DFT results

crystal; symmetry; theory; remark; Ti₂MnSe₆–Ti₂MnS₆ mixing energy (C2/m endmembers as reference) [meV per atom]
monoclinic Ti₂MnSe₃S₃; Cm, no. 8; DFT-r2SCAN; doubtful: it includes the strain energy of another functional's geometry; -8.684